| formula | space group | case | functional | remark | surface energy σ [J/m^2] |
|---|---|---|---|---|---|
| rhombohedral CrCsTe2 | R-3m, rhombohedral | (11-20)-oriented surface, 8.3 Å thick | DFT (LDA) | doubtful: it includes the strain energy of another functional's geometry | 0.44 |
| tetragonal PbBaCl4 | P4/mmm, tetragonal | (101)-oriented surface, 16.3 Å thick | optB88-vdW | - | 0.34 |
| orthorhombic AuBa2Se | Pmmn, orthorhombic | (010)-oriented surface, 13.1 Å thick | DFT (LDA) | doubtful: it includes the strain energy of another functional's geometry | 0.51 |
| tetragonal InSc2N3 | P4/nmm, tetragonal | (100)-oriented surface, 9.6 Å thick | DFT-HSE06 | - | 2.47 |
| ThSi2 | P6/mmm | (11-20) surface, 12.3 Å film | GAM | - | 1.22 |
| Ta4GaB | P4/mcc | (110) surface, 8.5 Å film | SOGGA | doubtful: it includes the strain energy of another functional's geometry | 3.13 |
| rhombohedral In2Au4MgCa | R-3m, rhombohedral | (11-20)-oriented surface, 11.9 Å thick | DFT-PBEsol | - | 0.79 |
| orthorhombic Pb2SrF6 | Immm, orthorhombic | (100)-oriented surface, 8.3 Å thick | r2SCAN+rVV10 | - | 0.49 |
| tetragonal Cu5Mo | P4/mmm, tetragonal | (110)-oriented surface, 9.0 Å thick | r2SCAN+D3(BJ) | - | 2.58 |
| orthorhombic Nb2Hf2CN2 | Imm2, orthorhombic | (010)-oriented surface, 11.2 Å thick | DFT-PBEsol | - | 1.81 |
| monoclinic AlAg2La8 | C2/m, monoclinic | (110)-oriented surface, 9.8 Å thick | r2SCAN+SOC | - | 0.89 |
| orthorhombic CuAu5 | Amm2, orthorhombic | (010)-oriented surface, 8.5 Å thick | PET-OMat-S (machine-learned potential) | - | 0.89 |
| YbAu3 | Pmmn | (001) surface, 15.6 Å film | DFT-r2SCAN | - | 0.98 |
| hexagonal Hf4C2AsS | P-6m2, hexagonal | (11-20)-oriented surface, 6.7 Å thick | optB88-vdW | doubtful: it includes the strain energy of another functional's geometry | 2.51 |
| Ca8Ga2Si | C2/m | (110) surface, 9.9 Å film | WC | doubtful: it includes the strain energy of another functional's geometry | 0.75 |
| rhombohedral Ti3VC3N | R3m, rhombohedral | (11-20)-oriented surface, 4.5 Å thick | PET-OMAD-S (machine-learned potential) | - | 3.74 |
| Y4CoPd | C2/c | (001) surface, 5.1 Å film | DFT-HSE06 | doubtful: it includes the strain energy of another functional's geometry | 0.94 |
| tetragonal MgCa4 | I4/m, tetragonal | (101)-oriented surface, 11.1 Å thick | r2SCAN+rVV10 | - | 0.71 |
| trigonal CoRh5 | P-3m1, trigonal | (10-10)-oriented surface, 4.6 Å thick | DFT-PBEsol | - | 2.73 |
| monoclinic Pd2Co | C2/m, monoclinic | (100)-oriented surface, 14.5 Å thick | DFT-r2SCAN | - | 1.82 |
| orthorhombic Mo3W2Ta3 | Immm, orthorhombic | (100)-oriented surface, 6.4 Å thick | DFT-PBEsol | doubtful: the cells may differ in a second way, such as a distortion that only some of them made, so their differences needn't come from the stated change | 3.92 |
| monoclinic NiRuGeSi | P2_1, monoclinic | (100)-oriented surface, 9.3 Å thick | PET-OMat-S (machine-learned potential) | - | 1.76 |
| monoclinic ordered PbS0.25Se0.75 | C2/m, monoclinic | (010)-oriented surface, 8.6 Å thick | PET-MAD-S 1.6 (machine-learned potential) | - | 0.28 |
| monoclinic Al4Cu2Ti3 | C2/m, monoclinic | (001)-oriented surface, 13.5 Å thick | DFT-HSE06 | doubtful: it includes the strain energy of another functional's geometry | 1.78 |
| orthorhombic InAuLa | Pnma, orthorhombic | (110)-oriented surface, 8.1 Å thick | DFT-HSE06 | doubtful: it includes the strain energy of another functional's geometry | 1.06 |
| La2Pd2Cu | Immm | (100) surface, 9.1 Å film | PET-OMat-S (machine-learned potential) | - | 0.89 |
| rhombohedral Sc2AsSe | R-3m, rhombohedral | (11-20)-oriented surface, 3.8 Å thick | DFT-r2SCAN | - | 1.08 |
| tetragonal Cu2Pd3 | P4/mmm, tetragonal | (101)-oriented surface, 10.8 Å thick | HSEsol | doubtful: it includes the strain energy of another functional's geometry | 1.80 |
| ScBi3O6 | P21/c | (010) surface, 9.2 Å film | r2SCAN+rVV10 | - | 0.72 |
| orthorhombic Na2CsH2F | Immm, orthorhombic | (010)-oriented surface, 6.9 Å thick | DFT-r2SCAN | - | 0.26 |
| monoclinic CaBa2B2S6 | C2/m, monoclinic | (100)-oriented surface, 5.0 Å thick | MS-PBEl | doubtful: it includes the strain energy of another functional's geometry | 0.41 |
| tetragonal ZnNiRhTa | I-4m2, tetragonal | (100)-oriented surface, 7.7 Å thick | DFT-HSE06 | doubtful: it includes the strain energy of another functional's geometry | 2.37 |